First-principles data

Within transition-state theory on r2SCAN+rVV10 (no better than guessing on published processes), the initial uptake of (2,4-dimethylpentadienyl)(ethylcyclopentadienyl)ruthenium after the inhibitor acetic acid (100 Pa; a layer with a one-molecule gap in each cell wherever it stays, which leaves SiOCH with none) on bare Ru(0001) versus methylated amorphous SiO2 (a model of SiOCH), with 2.8 Si-CH3 and 1.4 OH per nm² (precursor at 10 Pa) (remark: this method missed its lab check on sticking probabilities; first steps on ideal surfaces, not a film's selectivity; one patch of a glass that a learned potential made; the limits are for a further step that takes 1 s or no time; the slab may have a lower form; this approach missed its lab check on selectivity; uptake on Ru(0001) is rough; uptake on SiOCH may be too low) is found to have a lower bound on the base-10 logarithm of the uptake rate on Ru(0001) relative to SiOCH at 150 °C of -5.3 and an upper limit of log10 of the uptake rate on Ru(0001) over that on SiOCH at 150 °C of -3.8.